Calculated properties

formula, system, functional, remark, axial ⁶¹Ni hyperfine coupling b (A∥ = a + 2b) [MHz]
sapphire (Al2O3), "nickel-on-aluminum substitution, charge -1, spin 1, about C3 symmetry, nucleus: Ni with 6 O at 1.98 to 2.07 Å, part of the defect and with the most spin", DD-PBE0 on HSE06 geometries, "transition-metal guests' couplings missed their lab check; the orbital term is left out, and may be large", 2.45